{"formula": "InGaZnO4 (amorphous, quench rate = 3 K/ps)", "case": "In atom (neighbours O at 2.13, 2.13, 2.22 and 2.28 Å; H at 1.77 Å; nearest metal Zn at 3.19 Å; 1.77 Å from the defect) at an O vacancy holding one H (charge -1; as H on metal; the missing O was bonded to 1 In, 1 Ga and 2 Zn; nearest metals Ga at 1.7 Å, Zn at 1.9 Å, In at 2.4 Å, Zn at 2.5 Å and Ga at 3.5 Å)", "xc": "r2SCAN meta-GGA", "remark": "such values missed their lab check, which had only other elements; a learned potential made the glass; it may ionize in a larger cell; metals trap two of the electrons, and in HSE06 such forms are almost never as stable as charge +1", "¹¹⁵In NMR quadrupolar coupling parameter C_Q [MHz]": 313, "quadrupolar asymmetry parameter ηQ": 0.22}